DFT results

ZrSn3O8 (space group I-42m) by DFT (PBEsol) (remark: doubtful: the cell and its end members may not have kept one structure) -> energy of mixing from ZrO2 and SnO2 in the P42/nmc structure -5.383 meV/atom